DFT results

B2GP-PLYP-D3(BJ)//ωB97X-D3(BJ) predicts that the gas-phase dissociative electron attachment e⁻ + NiCl2(NMe3) → NiCl(NMe3) + Cl⁻ (remark: not checked against measurements) has a thermochemical threshold energy at 0 K of -0.62 eV.
B2GP-PLYP-D3(BJ)//ωB97X-D3(BJ) gives the gas-phase dissociative ionization e⁻ + Te(SiMe3)Cl → TeCl + SiMe3⁺ + 2 e⁻ (remark: not checked against measurements) a thermochemical threshold energy at 0 K of 9.05 eV.
B2GP-PLYP-D3(BJ)//ωB97X-D3(BJ) predicts that the gas-phase ion-pair formation e⁻ + c-C5HF7 → C5F7⁺ (SMILES FC1=[C]C(F)(F)C(F)(F)C1(F)F) (rearranged) + H⁻ + e⁻ (parent molecule: 1,3,3,4,4,5,5-heptafluorocyclopentene) (remark: not checked against measurements) has a thermochemical threshold energy at 0 K of 12.49 eV.
PBE0-D3(BJ)//ωB97X-D3(BJ) gives the gas-phase dissociative electron attachment e⁻ + BBrI → BI + Br⁻ (remark: not checked against measurements) a thermochemical threshold energy at 0 K of -0.02 eV.
ωB97M-V//ωB97X-D3(BJ) gives the gas-phase dissociative ionization e⁻ + GaMe3(NH3) → GaMe2(NH3) + CH3⁺ + 2 e⁻ (remark: not checked against measurements) a thermochemical threshold energy at 0 K of 13.09 eV.
ωB97M-V//ωB97X-D3(BJ) gives the Fe⁻ + O channel of DEA to gaseous FeO (remark: not checked against measurements; unsure, as CCSD(T) disagrees) a thermochemical threshold energy at 0 K of 3.70 eV.
PBE0-D3(BJ)//ωB97X-D3(BJ) gives the gas-phase ion-pair dissociation e⁻ + RuF3 → RuF2⁺ + F⁻ + e⁻ (remark: not checked against measurements) a thermochemical threshold energy at 0 K of 10.26 eV.
CCSD(T)//ωB97X-D3(BJ) predicts that the gas-phase dissociative ionization e⁻ + SiF3(NCO) → SiF2(NCO) + F⁺ + 2 e⁻ (remark: not checked against measurements) has a thermochemical threshold energy at 0 K of 24.39 eV.
PBE0-D3(BJ)//ωB97X-D3(BJ) gives the gas-phase dissociative ionization e⁻ + Ni(CO)3(thf) → Ni(CO)2(thf)⁺ + CO + 2 e⁻ (thf: tetrahydrofuran) (remark: not checked against measurements; the double hybrid and the other functionals disagree) a thermochemical threshold energy at 0 K of 7.43 eV.
ωB97M-V//ωB97X-D3(BJ) gives the dissociation of an isolated GaF2 molecule into GaF and F⁻ upon capture of a free electron (remark: not checked against measurements) a thermochemical threshold energy at 0 K of -0.52 eV.
CCSD(T)//ωB97X-D3(BJ) gives the gas-phase dissociative ionization e⁻ + NHMe → CH2=NH + H⁺ + 2 e⁻ (parent molecule: methylaminyl radical) (remark: not checked against measurements) a thermochemical threshold energy at 0 K of 14.88 eV.
B2GP-PLYP-D3(BJ)//ωB97X-D3(BJ) predicts that the gas-phase ion-pair formation e⁻ + SiH2(NMe2) → SiH2⁻ + NMe2⁺ + e⁻ (remark: not checked against measurements; a ground state's spin is unsure; the ion is taken intact, though it has a lower isomer) has a thermochemical threshold energy at 0 K of 10.84 eV.
ωB97M-V//ωB97X-D3(BJ) gives the gas-phase dissociative electron attachment e⁻ + PH2(OEt) → PH2 + OEt⁻ (remark: not checked against measurements) a thermochemical threshold energy at 0 K of 1.82 eV.
r2SCAN-D4//ωB97X-D3(BJ) gives the gas-phase dissociative ionization e⁻ + GaCl(OEt) → GaCl + OEt⁺ (rearranged) + 2 e⁻ (remark: not checked against measurements) a thermochemical threshold energy at 0 K of 7.94 eV.
PBE0-D3(BJ)//ωB97X-D3(BJ) predicts that the gas-phase ion-pair formation e⁻ + InCl2(OEt) → InCl(OEt)⁺ + Cl⁻ + e⁻ (remark: not checked against measurements) has a thermochemical threshold energy at 0 K of 7.67 eV.
r2SCAN-D4//ωB97X-D3(BJ) gives the gas-phase dissociative electron attachment e⁻ + IrMeF3 → IrF3⁻ + CH3 (remark: not checked against measurements; a ground state's spin is unsure) a thermochemical threshold energy at 0 K of -0.47 eV.